Formula; Space group; Method; Result
MnInO3; P-1, No. 2; r2SCAN+U; "elastic stiffness constant C24 20.2 GPa; elastic stiffness constant C25 -8.7 GPa; elastic stiffness constant C26 8.6 GPa; elastic stiffness constant C34 21.7 GPa; elastic stiffness constant C35 -15.0 GPa; elastic stiffness constant C36 0.2 GPa"
CrTaTe4; C2/m, No. 12; r2SCAN+rVV10; "elastic stiffness constant C11 33.8 GPa; elastic stiffness constant C12 20.3 GPa; elastic stiffness constant C13 18.2 GPa; elastic stiffness constant C22 91.1 GPa; elastic stiffness constant C23 12.0 GPa; elastic stiffness constant C33 73.2 GPa"